Simulation summary

crystal  space group  system  theory  calculated band gap E_g [eV]
CdBr2 (cadmium dibromide)  -  two-dimensional crystal, uniaxial ΔL/L_0 = +1% along the in-plane direction orthogonal to a shortest lattice vector  LDA  3.29
triclinic Co2 Hf1 Sc2 Zr2  P1  +2% [100] uniaxial strain  HSE06  0.00
tetragonal Cs1 H2 Rb1  P4/mmm  under biaxial strain of +2.4% in the (110) plane, other dimensions fixed  HSE06@PBE  3.39
tetragonal Ag2 Mg3 P2 Te1  P4/mmm  -  SCAN  0.00